DFT results

When NaGaSe2S in Cm is calculated with SG4, the lowest ω_opt(Γ) (< 0 if imaginary) is -163.6 cm-1.